First-principles data

Within r2SCAN+rVV10, amorphous Zn74Sn19Ga7 oxide (remark: a learned potential made the glass) is found to have a density of 5.816 g/cm3, a Young's modulus of 102.517 GPa, a mean cationic coordination number ⟨CN⟩ of 4.479, a mean bond length of 1.998 angstrom and a per-atom formation energy of -1.641 eV atom⁻¹.
Within r2SCAN+rVV10, non-crystalline Si<sub>0.56</sub>Mg<sub>0.32</sub>Al<sub>0.12</sub>O<sub>x</sub> (remark: a learned potential made the glass) is found to have a harmonic c<sub>V</sub> at 500 K of 1.01 J/(g K) and a harmonic c<sub>V</sub> at 600 K of 1.07 J/(g K).